First-principles data

| crystal | symmetry | system | theory | remark | result | expt. |
|---|---|---|---|---|---|---|
| Pb2ZrNbO6 | P4/mmm | -1.5% uniaxial strain along [110] | SevenNet-l3i5 (machine-learned potential) | - | atomic volume 14 A^3/atom | - |
| AlYO3 | Pnma | - | DFT (PBE) | - | formation energy -3.3 eV atom⁻¹ | formation enthalpy = -1813.4 kJ/mol (perovskite, 298 K) |
| Ti2AgLaO6 | P4/mmm | (001) plane strained biaxially by +2.4% | DFT (PBE) | doubtful | me* 0.69 m0 | - |
| InSbSTe2 | - | sheet | DFT (PBE) | without LO-TO splitting | top zone-centre optical mode 229 cm⁻¹ | - |
| TiHf2Ba3O9 | P-3m1 | - | DFT (PBEsol) | - | formation energy -3.3 eV atom⁻¹ | - |
| chalcopyrite In0.5Ga0.5P | I-42d | (001) plane strained biaxially by +1.5% | PET-OMAD-S (machine-learned potential) | - | strain energy per atom 3.005 meV per atom; mean in-plane normal stress in the tension-positive convention 1.385 GPa | - |
| ordered Ta0.4Nb0.6N | C2/m | at 8 GPa | r2SCAN meta-GGA | - | density of states N(E) averaged over approximately EF ± 0.2 eV 0.370 states/eV per atom | - |
| Hf6CN5 | C2/m | - | PET-OMAD-S (machine-learned potential) | - | modulus of rigidity (Hill average) 164.7 GPa; Young's modulus E in the Hill approximation 408.5 GPa; ν (Hill average) 0.240; longitudinal sound velocity vl (polycrystalline) 5.893 km s⁻¹; polycrystalline transverse sound velocity 3.447 km s⁻¹; ΘD (elastic) 504.1 K | - |
| ordered Si0.5Ge0.25Sn0.25 | P-6m2 | - | DFT (PBEsol) | - | density of states N(E) averaged over approximately EF ± 0.2 eV 0.136 states/eV per atom | - |
| Ni5CoO6 | P-3m1 | (0001) plane strained biaxially by +2.4% | AM05 | - | density of states N(E) averaged over approximately EF ± 0.4 eV 0.424 states/eV per atom; spin polarisation in the vicinity of the Fermi level -47.37 %; largest on-site spin moment 2.311 μB; strain energy per atom 6.716 meV per atom; mean in-plane normal stress in the tension-positive convention 5.223 GPa | - |
| Al2TeSe | R3m | - | mBJ | - | me* 0.41 m0 | - |
| TiS2 | P6_3/mmc | uniaxial strain ε = -0.5% along [0001] | DFT (PBEsol) | - | calculated bandgap energy 0.0 eV | unstrained TiS2 (P-3m1): band gap = 0.2 eV (approximate, degenerate semiconductor) |
| V3NbS4Se4 | P3m1 | - | PBE+D3(BJ) | - | magnetization M 0.2 μB per atom | - |
| Li2TiWF12 | R-3m | +3% biaxial strain in the (0001) plane, other dimensions held | DFT-LDA | doubtful | hole effective mass (harmonic mean over directions) 6.589 m0 | - |
| Mo2CoNaO8 | P-1 | - | r2SCAN meta-GGA | - | magnetization M 0.0 μB per atom | - |
| PbNiCoFe | F-43m | - | DFT (PBE) | - | formation energy 0.3 eV atom⁻¹ | - |
| AgCu3O2 | R-3m | - | MACE-MPA-0+D3(BJ) (machine-learned potential) | without LO-TO splitting | top zone-centre optical mode 607 cm⁻¹ | - |
| ordered Mg0.25Zn0.75O | P3m1 | (0001) plane strained biaxially by -3% | PET-MAD-S 1.6 (machine-learned potential) | - | atomic volume 11 A^3/atom | - |
| TiReSe4 | P-6m2 | - | DFT (PBE) | doubtful: it includes the strain energy of another functional's geometry | formation energy -0.6 eV atom⁻¹ | - |
| AgZnNiPd | Cm | - | DFT (PBE) | - | average Zn-site bond length (12 nearest neighbors) 2.747 Å | - |
| Ta6Cr3Mn3C2 | Imm2 | - | DFT (PBE) | - | calculated band gap on the k-point mesh, which may exceed the true gap (0 if below 0.1 eV) 0.00 eV | - |
| Sn4AsF4Cl | Cm | (010) plane strained biaxially by +1% | rev-vdW-DF2 | - | atomic volume 22 A^3/atom | - |
| wurtzite GaP | P63mc | +0.5% uniaxial strain along [11-20] | SevenNet-0+D3(BJ) (machine-learned potential) | - | strain energy per atom 0.124 meV per atom; σ_uniaxial (tensile > 0) 0.393 GPa | - |
| TiCo6Ge6 | P6/mmm | +2% biaxial strain in the (11-20) plane, other dimensions held | DFT (PBEsol) | - | average nearest-neighbor distance ⟨dNN⟩ 2.456 Å; smallest first-neighbour distance of germanium 2.416 Å; distance from germanium to the furthest atom in its first coordination sphere 2.607 Å | - |